According to DFT-HSE06, AlB<sub>4</sub>C<sub>6</sub>N<sub>2</sub> (Amm2, #38) has a theoretical smallest direct gap of 1.27 eV.

At the DFT-HSE06 level, Br<sub>7</sub>F<sub>9</sub>Pt<sub>4</sub> (P2, #3) shows a theoretical smallest direct gap of 2.29 eV and a theoretical SOC-corrected band gap of 2.20 eV.

At the DFT-HSE06 level, Bi<sub>2</sub>O<sub>6</sub>Sr (P-31m, #162) shows a theoretical smallest direct gap of 3.05 eV and a density ρ of 6.97 g/cc.

According to DFT-HSE06, Ge<sub>3</sub>Si (P3m1, #156) has a theoretical smallest direct gap of 0.66 eV and a theoretical SOC-corrected band gap of 0.56 eV.

According to r2SCANh, K<sub>2</sub>Ni<sub>2</sub>O<sub>7</sub>Si<sub>2</sub> (P-31m, #162) has a theoretical smallest direct gap of 4.88 eV, a density ρ of 4.20 g/cc and a signed distance to the hull of all other phases (positive above) of 35 meV per atom.

At the DFT-HSE06 level, Sr3LuScO6 (Cmcm) shows a theoretical smallest direct gap of 4.33 eV and a theoretical SOC-corrected band gap of 4.33 eV.

At the DFT-HSE06 level, Cu2Ga3Al3TeS9 (P1) shows a theoretical smallest direct gap of 2.67 eV and a theoretical SOC-corrected band gap of 2.66 eV.

According to DFT-HSE06, Rh<sub>2</sub>(SO<sub>4</sub>)<sub>3</sub> (dirhodium trisulfate) (R-3, #148) has a theoretical smallest direct gap of 3.71 eV and a theoretical SOC-corrected band gap of 3.66 eV.

According to DFT-HSE06, AlCrV2O6 (R3) has a theoretical smallest direct gap of 3.02 eV, a density ρ of 4.81 g/cc and a signed distance to the hull of all other phases (positive above) of 17 meV per atom.

According to DFT-HSE06, Ba<sub>2</sub>I<sub>2</sub>NaP (P-3m1, #164) has a theoretical smallest direct gap of 2.15 eV and a theoretical SOC-corrected band gap of 2.12 eV.

At the DFT-HSE06 level, SrBeF4 (Pnma) shows a theoretical smallest direct gap of 9.91 eV.

At the DFT-r2SCAN level, Be2In2O5 (P-1) shows a theoretical smallest direct gap of 3.04 eV.